Cs2AgCaF6 in P4/mmm by DFT (r2SCAN) => ħω_p 1.67 eV, √⟨v_F²⟩ 4.12 ×10⁵ m/s, ρλ 78.0 ×10⁻¹⁶ Ω m², minimum unscreened plasma frequency 0.02 eV, largest principal plasma frequency 2.05 eV, figure of merit ρλ along the optimal transport axis 52.0 ×10⁻¹⁶ Ω m²
CoPtB in Fdd2 by DFT (r2SCAN) => ħω_p 2.91 eV, √⟨v_F²⟩ 2.60 ×10⁵ m/s, ρλ 18.5 ×10⁻¹⁶ Ω m², minimum unscreened plasma frequency 2.86 eV, largest principal plasma frequency 2.99 eV, figure of merit ρλ along the optimal transport axis 16.7 ×10⁻¹⁶ Ω m²
LiRhSn₄ in I4/mcm by DFT (r2SCAN) => ħω_p 3.26 eV, √⟨v_F²⟩ 6.57 ×10⁵ m/s, ρλ 33.9 ×10⁻¹⁶ Ω m², minimum unscreened plasma frequency 2.26 eV, largest principal plasma frequency 4.64 eV, figure of merit ρλ along the optimal transport axis 19.0 ×10⁻¹⁶ Ω m²
YPd6Al in P4/mmm by DFT (r2SCAN) => ħω_p 3.86 eV, √⟨v_F²⟩ 3.96 ×10⁵ m/s, ρλ 15.6 ×10⁻¹⁶ Ω m², minimum unscreened plasma frequency 3.78 eV, largest principal plasma frequency 4.01 eV, figure of merit ρλ along the optimal transport axis 13.2 ×10⁻¹⁶ Ω m²
CaIr2AlSi in P4/nmm by DFT (r2SCAN) => ħω_p 4.27 eV, √⟨v_F²⟩ 6.35 ×10⁵ m/s, ρλ 17.7 ×10⁻¹⁶ Ω m², minimum unscreened plasma frequency 4.20 eV, largest principal plasma frequency 4.41 eV, figure of merit ρλ along the optimal transport axis 17.4 ×10⁻¹⁶ Ω m²
Pd₈Bi₂Sb in C2/m by DFT (r2SCAN) => ħω_p 4.31 eV, √⟨v_F²⟩ 5.46 ×10⁵ m/s, ρλ 15.6 ×10⁻¹⁶ Ω m², minimum unscreened plasma frequency 3.53 eV, largest principal plasma frequency 5.04 eV, figure of merit ρλ along the optimal transport axis 12.3 ×10⁻¹⁶ Ω m²
Ta2Cr4C3As3 in C2/c by DFT (r2SCAN) => ħω_p 1.50 eV, √⟨v_F²⟩ 1.55 ×10⁵ m/s, ρλ 35.8 ×10⁻¹⁶ Ω m², minimum unscreened plasma frequency 1.28 eV, largest principal plasma frequency 1.70 eV, figure of merit ρλ along the optimal transport axis 30.9 ×10⁻¹⁶ Ω m²
PdInTiTe₃ in P2₁/m by r2SCAN+rVV10 => ħω_p 2.02 eV, √⟨v_F²⟩ 3.02 ×10⁵ m/s, ρλ 40.6 ×10⁻¹⁶ Ω m², minimum unscreened plasma frequency 0.98 eV, largest principal plasma frequency 3.05 eV, figure of merit ρλ along the optimal transport axis 18.7 ×10⁻¹⁶ Ω m²